First-principles data

Formula; Symmetry; Method; Remark; Result
HfZrMoN3; P-6m2; PET-MAD-S 1.6 (machine-learned potential); -; "Hill shear modulus 151.9 GPa; aggregate Young's modulus Y (VRH) 377.7 GPa; elastic constant C11 455.1 GPa; elastic constant C12 157.4 GPa; elastic constant C13 123.6 GPa; elastic constant C33 489.5 GPa"
SnHgS2; P-3m1; PBEsol; -; "Hill shear modulus 14.05 GPa; aggregate Young's modulus Y (VRH) 35.27 GPa; elastic constant C11 84.93 GPa; elastic constant C12 23.65 GPa; elastic constant C13 7.88 GPa; elastic constant C33 20.95 GPa"
Hf2TiS3; P-62c; PBEsol; -; "Hill shear modulus 102.5 GPa; aggregate Young's modulus Y (VRH) 253.3 GPa; maximum zone-centre phonon frequency ω_max of the modelled cell 381.9 cm⁻¹; energy of mixing ΔE_mix (reference states: TiS and HfS, both in space group P-6m2) 17.90 meV/atom; Poisson's ratio from the Hill-averaged bulk and shear moduli 0.236; longitudinal sound velocity vl (polycrystalline) 5.843 km/s"
NbMn4Cd; F-43m; MACE-MPA-0 (machine-learned potential); -; "Hill shear modulus 61.50 GPa; aggregate Young's modulus Y (VRH) 163.1 GPa; elastic constant C11 232.6 GPa; elastic constant C12 118.0 GPa; elastic constant C44 64.50 GPa; Poisson's ratio from the Hill-averaged bulk and shear moduli 0.326"
HgCd4SSe4; Imm2; PBEsol; -; "Hill shear modulus 15.49 GPa; aggregate Young's modulus Y (VRH) 42.38 GPa; Poisson's ratio from the Hill-averaged bulk and shear moduli 0.368; longitudinal sound velocity vl (polycrystalline) 3.512 km/s; shear sound speed (polycrystalline) 1.604 km/s"
Ba2AlBiO6; Fm-3m; PBEsol; -; "Hill shear modulus 90.92 GPa; aggregate Young's modulus Y (VRH) 224.6 GPa; Poisson's ratio from the Hill-averaged bulk and shear moduli 0.235; longitudinal sound velocity vl (polycrystalline) 5.892 km/s; shear sound speed (polycrystalline) 3.466 km/s; Debye temperature derived from elastic moduli 482.6 K"
ordered Mg0.8Zn0.2O; R-3m; PET-OMAD-S (machine-learned potential); -; "Hill shear modulus 109.6 GPa; aggregate Young's modulus Y (VRH) 270.8 GPa; elastic constant C11 339.2 GPa; elastic constant C12 94.07 GPa; elastic constant C13 79.96 GPa; elastic constant C33 350.6 GPa"
Ba2ScO3F; P4/nmm; SevenNet-l3i5 (machine-learned potential); -; "Hill shear modulus 39.71 GPa; aggregate Young's modulus Y (VRH) 101.7 GPa; elastic constant C11 140.0 GPa; elastic constant C12 54.92 GPa; elastic constant C13 49.53 GPa; elastic constant C33 111.8 GPa"
RbKAuP; P2_1/m; PET-OMat-S (machine-learned potential); -; "Hill shear modulus 6.17 GPa; aggregate Young's modulus Y (VRH) 16.77 GPa; Poisson's ratio from the Hill-averaged bulk and shear moduli 0.359; longitudinal sound velocity vl (polycrystalline) 2.450 km/s; shear sound speed (polycrystalline) 1.148 km/s; Debye temperature derived from elastic moduli 122.1 K"
BaCaPF; P4/nmm; PBEsol; -; "Hill shear modulus 16.17 GPa; aggregate Young's modulus Y (VRH) 42.64 GPa; elastic constant C11 79.67 GPa; elastic constant C12 16.51 GPa; elastic constant C13 30.73 GPa"
Na2CdSnSeS3; P1; MACE-MPA-0 (machine-learned potential); -; "Hill shear modulus 8.46 GPa; aggregate Young's modulus Y (VRH) 23.06 GPa; maximum zone-centre phonon frequency ω_max of the modelled cell 317.7 cm⁻¹; energy of mixing ΔE_mix (reference states: Na2CdSnS4 and Na2CdSnSe4, both in space group I-4) -0.232 meV/atom; Poisson's ratio from the Hill-averaged bulk and shear moduli 0.362; longitudinal sound velocity vl (polycrystalline) 3.455 km/s"
Zn5S2SeTe2; Cm; SevenNet-0 (machine-learned potential); -; "Hill shear modulus 17.30 GPa; aggregate Young's modulus Y (VRH) 46.91 GPa; Poisson's ratio from the Hill-averaged bulk and shear moduli 0.356; longitudinal sound velocity vl (polycrystalline) 3.956 km/s; shear sound speed (polycrystalline) 1.873 km/s; Debye temperature derived from elastic moduli 216.2 K"
Cs5RbAu2Br4; C2; MACE-MPA-0 (machine-learned potential); -; "Hill shear modulus 4.66 GPa; aggregate Young's modulus Y (VRH) 11.99 GPa; maximum zone-centre phonon frequency ω_max of the modelled cell 82.93 cm⁻¹; energy of mixing ΔE_mix (reference states: Rb3AuBr2 and Cs3AuBr2, both in space group Immm) 1.551 meV/atom; Poisson's ratio from the Hill-averaged bulk and shear moduli 0.286; longitudinal sound velocity vl (polycrystalline) 1.918 km/s"
CaMg3C4N8; R-3m; PET-OMAD-S (machine-learned potential); -; "Hill shear modulus 25.73 GPa; aggregate Young's modulus Y (VRH) 70.65 GPa; elastic constant C11 131.0 GPa; elastic constant C12 45.00 GPa; elastic constant C13 60.21 GPa; elastic constant C33 308.5 GPa"
Y2C3N6; C2/m; PET-OMat-S (machine-learned potential); -; "Hill shear modulus 44.95 GPa; aggregate Young's modulus Y (VRH) 117.0 GPa; Poisson's ratio from the Hill-averaged bulk and shear moduli 0.301; longitudinal sound velocity vl (polycrystalline) 6.755 km/s; shear sound speed (polycrystalline) 3.604 km/s; Debye temperature derived from elastic moduli 509.8 K"
SrPbAlNbO6; F-43m; PBEsol; -; "Hill shear modulus 103.2 GPa; aggregate Young's modulus Y (VRH) 260.6 GPa; maximum zone-centre phonon frequency ω_max of the modelled cell 823.6 cm⁻¹; Poisson's ratio from the Hill-averaged bulk and shear moduli 0.262; longitudinal sound velocity vl (polycrystalline) 6.692 km/s; shear sound speed (polycrystalline) 3.798 km/s"
ZrTa2TiSi2; Cm; MACE-MPA-0 (machine-learned potential); -; "Hill shear modulus 91.67 GPa; aggregate Young's modulus Y (VRH) 233.8 GPa; Poisson's ratio from the Hill-averaged bulk and shear moduli 0.275; longitudinal sound velocity vl (polycrystalline) 5.671 km/s; shear sound speed (polycrystalline) 3.158 km/s; Debye temperature derived from elastic moduli 409.0 K"
Mg2ThS4; Cmmm; SevenNet-l3i5 (machine-learned potential); -; "Hill shear modulus 22.56 GPa; aggregate Young's modulus Y (VRH) 58.57 GPa; Poisson's ratio from the Hill-averaged bulk and shear moduli 0.298; longitudinal sound velocity vl (polycrystalline) 4.310 km/s; shear sound speed (polycrystalline) 2.312 km/s; Debye temperature derived from elastic moduli 270.3 K"
Y3BiS4Se2; Pm; rVV10; -; "Hill shear modulus 17.58 GPa; aggregate Young's modulus Y (VRH) 45.24 GPa; maximum zone-centre phonon frequency ω_max of the modelled cell 283.7 cm⁻¹; energy of mixing ΔE_mix (reference states: Bi2S2Se and Y2S2Se, both in space group R-3m) 5.733 meV/atom; Poisson's ratio from the Hill-averaged bulk and shear moduli 0.287"
YMn2Ga2C; P4/mmm; MACE-MPA-0 (machine-learned potential); -; "Hill shear modulus 78.39 GPa; aggregate Young's modulus Y (VRH) 193.2 GPa; elastic constant C11 244.8 GPa; elastic constant C12 75.83 GPa; elastic constant C13 67.00 GPa; elastic constant C33 184.7 GPa"
W2NbIr; P4_2/mmc; SevenNet-l3i5 (machine-learned potential); -; "Hill shear modulus 76.86 GPa; aggregate Young's modulus Y (VRH) 211.4 GPa; elastic constant C11 464.6 GPa; elastic constant C12 217.4 GPa; elastic constant C13 194.8 GPa; elastic constant C33 403.4 GPa"
RaCaSe2; R-3m; PBEsol; -; "Hill shear modulus 24.51 GPa; aggregate Young's modulus Y (VRH) 61.80 GPa; elastic constant C11 70.09 GPa; elastic constant C12 24.68 GPa; elastic constant C13 31.53 GPa"
RbRhTe2; R3m; PET-MAD-S 1.6+D3(BJ) (machine-learned potential); -; "Hill shear modulus 25.33 GPa; aggregate Young's modulus Y (VRH) 64.54 GPa; elastic constant C11 80.84 GPa; elastic constant C12 31.12 GPa; elastic constant C13 30.55 GPa; elastic constant C33 81.95 GPa"
Zr8FeNiCo2; P422; EAM (force field); doubtful: it relaxed to a cell whose proportions differ from the given one's by over 8%; "Hill shear modulus 37.53 GPa; aggregate Young's modulus Y (VRH) 102.6 GPa; maximum zone-centre phonon frequency ω_max of the modelled cell 266.3 cm⁻¹; energy of mixing ΔE_mix (reference states: Zr4FeCo and Zr4NiCo, both in space group I422) -0.002 meV/atom; Poisson's ratio from the Hill-averaged bulk and shear moduli 0.366; longitudinal sound velocity vl (polycrystalline) 4.913 km/s"
ScPdSn; P6_3mc; PET-MAD-S 1.6 (machine-learned potential); -; "Hill shear modulus 37.24 GPa; aggregate Young's modulus Y (VRH) 97.80 GPa; elastic constant C11 176.6 GPa; elastic constant C12 99.31 GPa; elastic constant C13 60.34 GPa; elastic constant C33 81.79 GPa"
MgPd2Zn; P4/mmm; SevenNet-0 (machine-learned potential); doubtful: it relaxed to a cell whose proportions differ from the given one's by over 8%; "Hill shear modulus 21.68 GPa; aggregate Young's modulus Y (VRH) 61.30 GPa; elastic constant C11 126.1 GPa; elastic constant C12 113.9 GPa; elastic constant C13 113.5 GPa; elastic constant C33 134.1 GPa"
Co5In3; Im-3m; MACE-MPA-0 (machine-learned potential); -; "Hill shear modulus 59.21 GPa; aggregate Young's modulus Y (VRH) 155.8 GPa; elastic constant C11 176.7 GPa; elastic constant C12 122.7 GPa; elastic constant C44 99.39 GPa; maximum zone-centre phonon frequency ω_max of the modelled cell 249.3 cm⁻¹"
Ti3W5; I-4m2; PET-OMAD-S (machine-learned potential); -; "Hill shear modulus 60.06 GPa; aggregate Young's modulus Y (VRH) 164.5 GPa; elastic constant C11 293.1 GPa; elastic constant C12 170.6 GPa; elastic constant C13 170.0 GPa; elastic constant C33 288.6 GPa"
phosphorus(III) chloride (PCl3); P-1; rVV10; -; "Hill shear modulus 3.01 GPa; aggregate Young's modulus Y (VRH) 8.00 GPa; Poisson's ratio from the Hill-averaged bulk and shear moduli 0.331"
Sn8S3Se4Te; R3m; PBEsol; -; "Hill shear modulus 31.32 GPa; aggregate Young's modulus Y (VRH) 79.27 GPa; elastic constant C11 97.09 GPa; elastic constant C12 29.81 GPa; elastic constant C13 43.89 GPa; elastic constant C33 78.34 GPa"
SnGeBi2S5; R3m; rVV10; -; "Hill shear modulus 14.56 GPa; aggregate Young's modulus Y (VRH) 38.53 GPa; elastic constant C11 68.31 GPa; elastic constant C12 34.02 GPa; elastic constant C13 24.35 GPa; elastic constant C33 40.83 GPa"
Ag2SI4; I4/m; MACE-MPA-0 (machine-learned potential); doubtful: it relaxed to a cell whose proportions differ from the given one's by over 8%; "Hill shear modulus 4.70 GPa; aggregate Young's modulus Y (VRH) 11.39 GPa; elastic constant C11 11.95 GPa; elastic constant C12 -0.62 GPa; elastic constant C13 6.31 GPa; elastic constant C33 19.66 GPa"